When the initial uptake of tricarbonyl(trimethylenemethane)ruthenium after the inhibitor thiophene (100 Pa; a full layer wherever it stays) on bare Ru(0001) against SiOCH (modelled by methylated amorphous SiO₂ with 2.8 Si-CH₃ and 1.4 OH per nm²) (p_precursor = 10 Pa) is calculated with transition-state theory on r2SCAN+rVV10 (no better than guessing on published processes) (remark: this method missed its lab check on sticking probabilities; first steps on ideal surfaces, not a film's selectivity; one patch of a glass that a learned potential made; the slab may have a lower form; this approach missed its lab check on selectivity; uptake on Ru(0001) may be too high; uptake on SiOCH may be too low), the log10[uptake rate on Ru(0001) / uptake rate on SiOCH] at 150 °C is 8.9.